Calculated properties

compound	symmetry	case	functional	remark	result
K$_2$TeI$_2$Br$_2$	Fmmm	-	AM05	-	m$_h$* (harmonic average over directions) 2.232 m_e; energy of mixing ΔE$_{mix}$ (reference states: K$_2$TeI$_4$ and K$_2$TeBr$_4$, both in space group I4/mmm) -0.386 meV/atom
Cs$_2$CdF$_4$	I4/mmm	-	PBEsol	doubtful	m$_h$* (harmonic average over directions) 1.050 m_e
Cs$_4$LiAg$_3$Ti$_2$Te$_8$	C2	-	r2SCAN	-	m$_h$* (harmonic average over directions) 0.813 m_e
ordered MoSe$_{1.5}$Te$_{0.5}$	C2/m	-	r2SCAN	-	m$_h$* (harmonic average over directions) 1.249 m_e
K3NaH4S4	P1	-	PBEsol	doubtful	m$_h$* (harmonic average over directions) 3.238 m_e
ordered In$_{0.2}$Al$_{0.8}$Sb	I-4	-	PBEsol	-	m$_h$* (harmonic average over directions) 0.149 m_e; modulus of rigidity (Hill average) 27.23 GPa; VRH Young's modulus 69.46 GPa; stiffness matrix element C11 82.33 GPa; stiffness matrix element C12 33.14 GPa
PbAt$_2$	R-3m	nanosheet, 2 layers	r²SCAN+rVV10	-	m$_h$* (harmonic average over directions) 1.101 m_e
InAl$_2$PSb$_2$	Imm2	-	r²SCAN+D3(BJ)-ATM+SOC	-	m$_h$* (harmonic average over directions) 0.184 m_e
K$_2$PdF$_3$Br	Amm2	-	PBEsol	doubtful	m$_h$* (harmonic average over directions) 1.667 m_e
ZnSnSCl2	Cmcm	-	LDA	-	m$_h$* (harmonic average over directions) 1.436 m_e
Pd3Zn2O8	C2/m	-	PBEsol	-	m$_h$* (harmonic average over directions) 2.797 m_e
Mg$_2$CdHf$_3$N$_6$	P31m	-	N12-SX	-	m$_h$* (harmonic average over directions) 0.541 m_e
Ca$_2$BiF	P4/nmm	-	r²SCAN+D3(BJ)-ATM+SOC	-	m$_h$* (harmonic average over directions) 0.270 m_e
ZrGe$_2$N$_4$	I-42d	-	r2SCAN	-	m$_h$* (harmonic average over directions) 0.824 m_e
CaOCl	C2/m	nanosheet, 1 layer	r²SCAN+D3(BJ)	-	m$_h$* (harmonic average over directions) 1.736 m_e
Rb2K2AuBr2Cl	P2/m	-	PBEsol	doubtful	m$_h$* (harmonic average over directions) 1.798 m_e
Rb2NaP	P63/mmc	-	r2SCAN	doubtful	m$_h$* (harmonic average over directions) 1.163 m_e
Ba$_3$SrCa$_4$Bi$_4$S$_2$	Amm2	-	r2SCAN	doubtful	m$_h$* (harmonic average over directions) 0.468 m_e
Ca$_2$Ag$_3$AuGe$_2$S$_4$Se$_4$	P2	-	PBEsol	doubtful: it relaxed to a cell whose proportions differ from the given one's by over 8%	m$_h$* (harmonic average over directions) 0.482 m_e; energy of mixing ΔE$_{mix}$ (reference states: CaAu$_2$GeS$_2$Se$_2$ and CaAg$_2$GeS$_2$Se$_2$, both in space group C2) 5.052 meV/atom
As$_4$O$_2$Se$_3$S	Cm	-	r²SCAN+rVV10	-	m$_h$* (harmonic average over directions) 0.669 m_e
ordered Zr$_{0.5}$Ti$_{0.5}$S$_2$	P2/m	nanosheet, 2 layers	BEEF-vdW	-	m$_h$* (harmonic average over directions) 0.224 m_e
ZnSnPSb	Cc	-	PBEsol	doubtful: the gap is so narrow that the bands may be inverted	m$_h$* (harmonic average over directions) 0.089 m_e
YBiO$_2$Se	Cmcm	-	r2SCAN	-	m$_h$* (harmonic average over directions) 0.632 m_e; energy of mixing ΔE$_{mix}$ (reference states: Bi$_2$O$_2$Se and Y$_2$O$_2$Se, both in space group I4/mmm) 9.706 meV/atom
rhombohedral CrCl3	R-3	-	rev-vdW-DF2	doubtful	m$_h$* (harmonic average over directions) 2.844 m_e
CsRbPdS$_2$	Imm2	-	rVV10	-	m$_h$* (harmonic average over directions) 1.250 m_e
FrLiPo	P4/nmm	-	r²SCAN+SOC	-	m$_h$* (harmonic average over directions) 0.473 m_e
CaCdI$_4$	C2/m	-	LDA	doubtful	m$_h$* (harmonic average over directions) 0.765 m_e
Cs2HgSnTe4	No. 121	-	LDA	-	m$_h$* (harmonic average over directions) 0.491 m_e
LiCuNb$_2$Se$_6$	R3	-	r2SCAN	doubtful	m$_h$* (harmonic average over directions) 0.431 m_e
Sr$_5$Ta$_4$O$_{15}$	P-3m1	-	r2SCAN	-	m$_h$* (harmonic average over directions) 1.543 m_e
SnPbGeBr$_6$	P312	-	vdW-DF2	-	m$_h$* (harmonic average over directions) 0.925 m_e; energy of mixing ΔE$_{mix}$ (reference states: Pb$_2$GeBr$_6$ and Sn$_2$GeBr$_6$, both in space group P-31m) 0.131 meV/atom
CsBr$_2$F	P4/mmm	-	mTASK	doubtful	m$_h$* (harmonic average over directions) 2.362 m_e